Computed values

RPBE//r2SCAN+rVV10 run on β-Si3N4(0001) with mixed NH2 (6.0 per nm²) and NH (6.0 per nm²) termination, reaction N-Zr(C5H5)(NMe2)2* + NH3 → N-Zr(C5H5)(NH2)(NMe2)* + HNMe2 (co-reactant's ligand exchange; following N-H* + ZrCp(NMe2)3 → N-Zr(C5H5)(NMe2)2* + HNMe2; the grafted Zr is bonded to one NH of the surface), cell cross-section 1.50 nm² parallel to the surface (remark: not checked against measurements) finished: E_ads of the unreacted molecule (negative = bound) = 0.30 eV, energy of reaction between isolated reactants and isolated products = -0.26 eV, E(separated products, best site found) − E(separated reactants) = -0.53 eV, reaction energy excluding product desorption (separated reactants to adsorbed products) = 0.62 eV, energy needed to release the adsorbed product into the gas phase = -0.88 eV
HSE06 (relaxed in HSE06) run on O-vacancy defect in low-density a-InGaZnO4 (5.24 g cm⁻³), simulation cell of 168 atoms, sample ID 1 (remark: a learned potential made the glass; not checked against measurements; the RPA puts such levels lower in energy) finished: energy of the conduction band minimum relative to the (+2/0) transition level, between each charge state's most favourable site = 0.20 eV